First-principles data

We ran PBEsol on r²SCAN+rVV10 geometries on a free-standing (110) film of 6 cation layers cut from tetragonal (P42/nmc) HfO2 (indexed on a 3.6 × 3.6 × 5.2 Å cell, with 2 NH3 taken up on each face per 26 Å² cell) (remark: not checked against measurements; it may have no barrier to the lower form; only metastable) and found that its surface energy σ (mean of both faces, relative to the crystal and free NH3 at 0 K) is 0.81 J/m^2 and its formation energy relative to monoclinic P21/c bulk and gas-phase NH3 at 0 K is 354.8 meV per cation.